Formula	System	Theory	Remark	¹⁷O QCC (C_Q) [MHz]
InGaZnO₄ in the amorphous phase	O atom (bonded to 3 In and 1 Zn; 2.61 Å from the defect) at an O vacancy holding one H (charge +1; as H on metal; the missing O was bonded to 2 In, 1 Ga and 1 Zn; nearest metals Ga at 2.0 Å, In at 2.3 Å, Zn at 2.3 Å, In at 2.4 Å and Zn at 3.3 Å)	HSE06 on r2SCAN geometries	such values missed their lab check; a learned potential made the glass; the sign means little, as η is near 1	1.82